Q: What does r²SCAN+rVV10 give for a Cl atom (in Cl3Ti; bonded to Ti; one of 2 alike) of reacted TiCl4 (split into Cl3Ti (on F, O and Zn) and Cl (on Zn)) on fluorinated wurtzite ZnO(10-10), with 11.9 F per nm² (coverage 0.75 per nm²) (remark: the surface is metastable, as it has a lower form; other products may be lower)?
A: The internuclear distance of the chlorine-titanium bond is 2.18 Å and the height h above the top non-H atom of the adsorbate-free slab is 1.8 Å.

Q: What does DD-PBE0 on HSE06 geometries give for manganese substituting for titanium (Mn_Ti) in tetragonal SrTiO₃ (charge -1, spin 2, about C1 symmetry, nucleus: Mn with 6 O at 1.92 to 2.10 Å, part of the defect and with the most spin) (remark: some of the distortion may be the host's own)?
A: The integrated spin magnetization in the atom's Voronoi volume is 3.646 electrons.

Task: estimate the HSE06 on r²SCAN geometries result for an In atom (bonded to 5 O and 1 H; to 6 O without the defect; 2.03 Å from the defect) at an O vacancy holding two H (charge +2; as one H on metal and a hydroxyl; the missing O was bonded to 3 In and 1 Zn; nearest metals In at 2.1 Å, In at 2.1 Å, Zn at 2.5 Å, In at 2.6 Å and Zn at 3.2 Å) in amorphous In-Ga-Zn oxide (In:Ga:Zn = 2:1:3) (remark: such values missed their lab check, which had only other elements; a learned potential made the glass).
Answer: ¹¹⁵In quadrupolar coupling constant C_Q 78 MHz

Q: What does r²SCAN+rVV10 give for the reaction AsH2C(CH3)3(g) + CH3* → AsHC(CH3)3* + CH4(g) (exchange with a surface group; the molecule's H atom bonds to the surface group's C atom, and the rest of the molecule stays on the surface) at a surface In atom on otherwise clean InP(111)A-2×2 (a neighbouring P bears H, 1.80 nm² cell)?
A: The Bader atomic charge Q(C) of the reacting atom in the transition-state structure is -0.40 e, the Bader atomic charge Q(As) of the reacting atom in the transition-state structure is 0.29 e and the Bader atomic charge Q(H) of the reacting atom in the transition-state structure is 0.14 e.

Task: estimate the DFT-r2SCAN result for a defect pair of fluorine substituting for oxygen and scandium substituting for hafnium (F_O–Sc_Hf) in HfZrO₄ in #7 (polar orthorhombic phase, alternating Hf/Zr (001) layers, charge state 0, O site coordinated by 2 Hf (2.04–2.13 Å) and 1 Zr (2.17 Å)) (remark: such values missed their lab check, which had only other elements).
Answer: initial-state Zr 3d core-level binding energy shift relative to the pristine crystal for an atom 3.0 Å from the defect center 0.14 eV

Task: estimate the transition-state theory on HSE06-D3(BJ)//r²SCAN+rVV10 result for the reaction NH3(g) + CH3* → NH2* + CH4(g) (exchange with a surface group; the molecule's H atom bonds to the surface group's C atom, and the rest of the molecule stays on the surface) at a surface Ga atom on otherwise clean GaN(10-10), with one In atom in the nearest like top site that isn't bonded to the site (a neighbouring N bears H, 1.32 nm² cell) (remark: not checked against measurements; a higher saddle may lie on the way; the barrier may be largely the molecule's release from another site; the saddle may be that of another motion).
Answer: lg(r/s⁻¹) per free surface site, gas → TS, 1 Torr, 700 °C 3.1, lg(r/s⁻¹) per free surface site, gas → TS, 1 Torr, 900 °C 3.2, lg(r/s⁻¹) per free surface site, gas → TS, 1 Torr, 1100 °C 3.3, log10(k/s⁻¹) from the adsorbed state at 700 °C 6.6, log10(k/s⁻¹) from the adsorbed state at 900 °C 8.0 and log10(k/s⁻¹) from the adsorbed state at 1100 °C 8.9

Task: estimate the transition-state theory on HSE06-D3(BJ)//r²SCAN+rVV10 result for the reaction Si-H* + Ta(NtBu)(NEt2)3 → Si-Ta(NtBu)(NEt2)2* + HNEt2 (ligand exchange on a hydrogen-ended surface) on Si(100)-(2×1), with one H on each dimer atom (1.18 nm² cell) (remark: not checked against measurements; crowded by its periodic images; the products lie above the transition state).
Answer: log10(k/s⁻¹) from the adsorbed state at 100 °C 3.2, log10(k/s⁻¹) from the adsorbed state at 200 °C 5.3, log10(k/s⁻¹) from the adsorbed state at 300 °C 6.6 and log10(k/s⁻¹) from the adsorbed state at 400 °C 7.6

Q: What does HISS give for a defect pair of hafnium substituting for gallium and a vacancy on the gallium sublattice (Hf_Ga–V_Ga) in monoclinic Ga₂O₃ (first Ga site 4-coordinate by O, mean 1.84 Å, second Ga site 4-coordinate by O, mean 1.84 Å, spin-only moments 1 μB (charge -1) and 0 μB (charge -2), charge -1 in a higher-lying local minimum) (remark: it has rearranged away from the named sites; one charge is never the lowest (negative U); the host also self-traps holes; from an extrapolated curve; such barriers missed their lab check, and real ones can be far lower)?
A: The ΔEb for hole capture, q = -2 (classical, from potential energy curves along the configuration coordinate) is 0.10 eV.

Q: What does HISS give for substitutional tungsten (W_Ga) near the interface in an amorphous HfO₂-on-InGa₃Zn₂O₈ stack, both layers amorphous (d = 0.9 Å from interface 2 into a-InGa₃Zn₂O₈, local coordination 4 × O) (remark: one site in one model; the glass itself may hold the carrier; includes a wider rearrangement of the stack; not converged with the cell's size)?
A: The ε(+3/+2) − E_VBM, a-InGa₃Zn₂O₈ is 3.30 eV.

Task: estimate the r²SCAN+rVV10 result for hydroxylated α-Al2O3(1-102), with 4.1 terminal OH and 4.1 bridging OH per nm² (A = 1.22 nm² per surface cell).
Answer: energy of the highest occupied electronic state in the slab's upper half, with the vacuum level at zero -6.55 eV and local LUMO energy in the slab's upper half (vacuum level as zero) -1.33 eV

Q: What does PBE0-D3(BJ)//ωB97X-D3(BJ) give for the exchange reaction MoO₂Br₂(g) + TiCl₄(g) → MoO₂BrCl(g) + TiBrCl₃(g) (remark: not checked against measurements; a lower saddle may exist)?
A: The enthalpy of the singlet transition state for step 1 of 2 relative to the separated reactants at 298 K is 25.0 kJ mol⁻¹.

Task: estimate the DFT-HSE06 result for a defect pair of sodium substituting for zinc and sodium substituting for zinc (Na_Zn–Na_Zn) in zinc blende ZnS in #216 (lowest-energy configuration for each charge state) (remark: not checked against measurements).
Answer: ΔEf (q = 0) at a hydrostatic volume change ΔV/V0 = -1.5% 156 meV, ΔEf (q = 0) at a hydrostatic volume change ΔV/V0 = +1.5% -168 meV, formation energy relative to the unstrained crystal at -2% biaxial strain in the (001) plane, most stable orientation, defect charge 0 -44 meV, formation energy relative to the unstrained crystal at +2% biaxial strain in the (001) plane, most stable orientation, defect charge 0 -295 meV, ΔE_form (-1% strain, uniaxial stress ∥ [110], q = 0, most stable orientation) -55 meV and ΔE_form (+1% strain, uniaxial stress ∥ [110], q = 0, most stable orientation) -77 meV

Task: estimate the PBEsol on HSE06 geometries result for a defect pair of carbon substituting for oxygen and niobium substituting for hafnium (C_O–Nb_Hf) in monoclinic HfO₂ (charge 0, spin 1/2, on the O site with 4 Hf at a mean 2.20 Å, about C1 symmetry, nucleus: Hf with 6 O at 2.03 to 2.25 Å and 1 C at 2.37 Å, 2.37 Å from the atom with the most spin) (remark: hardly checked against measurements for such a metal; this charge is never the stable one; the isotropic part lacks core polarization).
Answer: ¹⁷⁷Hf isotropic hyperfine parameter a_iso 57.4 MHz and dipolar ¹⁷⁷Hf hyperfine coupling constant T (A∥ = a_iso + 2T) 11.2 MHz

Q: What does r²SCAN on r²SCAN+rVV10 geometries give for 2H-MoS2 (P63/mmc) with O on 1% of the S sites (3.7×10²⁰ cm⁻³) (bulk layered crystal, periodic array of neutral dopants, at the undoped r2SCAN+rVV10 lattice, no spin-orbit coupling) (remark: not checked against measurements)?
A: The rms electron–impurity matrix element times supercell volume at momentum transfer 0.79 Å⁻¹, 0.01 eV from the band edge is 6 eV Å³.

Task: estimate the r²SCAN on r²SCAN+rVV10 geometries result for an N atom (in C9H17N2Zr; bonded to 2 C and Zr) of the adsorbed product of the step ZrCp(NMe2)3 → Zr(C5H5)(NMe2)2* + NMe2* on bare Ge(100) p(2×2) surface with tilted dimers (at a coverage of 0.78/nm²) (remark: the product may have lower forms).
Answer: initial-state Bader charge of N (no core hole) -1.27 e, Bader charge of N with the core hole (hole charge included) -1.21 e and core-hole-induced increase in the adsorbate's Bader electron count (overestimates CT) 0.33

Q: What does HISS + one-dimensional multiphonon theory with HSE06 coupling give for Mg on In's site in bixbyite In2O3 in Ia-3 (on the In site with 6 O neighbours at a mean 2.19 Å, net spin 1 μB at charge 0 and 0 μB at charge -1, in a metastable form at charge -1) (remark: the same atoms are lower as another defect; the carrier changes its orbital on the way; such values missed their lab check badly, and real capture can be far faster)?
A: The σn(T = 300 K) for direct multiphonon capture of an electron at a defect of charge 0 is 1.4e-18 cm².